First-principles data

We ran B3LYP-D4/C-PCM on the first transition state in the aqueous cleavage of the In-P bond of In(OH)2(H2O)-PH2 (a cluster model of InP) by acid hydrolysis with H3O⁺ (2 further explicit waters, etchant at 1 mol/L, hydrolysis; at this point: 3 H transfers) and found that its In-P bond distance (bond to the leaving group) is 2.525 Å and its imaginary frequency (absolute value) is 1142 1/cm.